When ZrPt8 (I4/mmm) is calculated with AM05 (remark: doubtful: it includes the strain energy of another functional's geometry), the ΔE_f is -0.50 eV atom⁻¹.

We ran DFT-r2SCAN on MgBeSe2 (I-42d) and found that its ΔE_f is -1.16 eV atom⁻¹.